DFT results

PBEsol (partly with r²SCAN force constants) + T-matrix and Boltzmann transport gives iron at an interstitial site (Fe_i) in 4H-carborundum (4H polytype, -2 charge state, defect concentration 1×10²⁰ cm⁻³, free-carrier scattering neglected, directionally averaged) (remark: the same calculation in r2SCAN missed its lab check on dopants that give free carriers; the defect's scattering is probably a little low; from a small supercell, whose images affect the defect strongly) a lattice thermal conductivity at 300 K with defect scattering from force-constant changes only (defect mass neglected) of 295 W/(m·K).